- Tm-doped tetragonal (P42/nmc) Hf0.5Zr0.5O2 with Tm on 18.8% of cation sites and compensating vacancies on 4.69% of O sites, zero stress, one Hf13Zr13Tm6O61 special quasirandom structure (SQS): r²SCAN+rVV10 (remark: nearer to cubic than to tetragonal) average dynamical charge of Tm, Born (transverse) 3.92 e, average dynamical charge of Hf, Born (transverse) 5.22 e, average dynamical charge of Zr, Born (transverse) 5.36 e, average dynamical charge of O, Born (transverse) -2.64 e